Computed values

With r2SCAN with the RPA's correction, we obtain for CuHfSi (space group I4/mmm, No. 139) a RPA-corrected mean E_vac for a set of vacancies of 2.46 eV.

With r2SCAN with the RPA's correction, we obtain for Ni3Ge2 (space group R-3m, No. 166) a RPA-corrected mean E_vac for a set of vacancies of 1.14 eV.

Calculations on Al4Fe (space group Im-3m, No. 229) with r2SCAN with the RPA's correction yield a RPA-corrected mean E_vac for a set of vacancies of 1.22 eV.

With r2SCAN+rVV10 with the RPA's correction, we obtain for NiAs-type BiPt (space group P6_3/mmc, No. 194) a RPA-corrected mean E_vac for a set of vacancies of 1.25 eV.

With r2SCAN with the RPA's correction, we obtain for BaPd3Al2 (space group P6/mmm) a RPA-corrected mean E_vac for a set of vacancies of 1.22 eV.

With r2SCAN with the RPA's correction, we obtain for NiHo2Si3 (space group Fmmm, No. 69) a RPA-corrected mean E_vac for a set of vacancies of 2.35 eV.

With r2SCAN with the RPA's correction, we obtain for potarite (HgPd) (space group P4/mmm, No. 123) a RPA-corrected mean E_vac for a set of vacancies of 0.99 eV.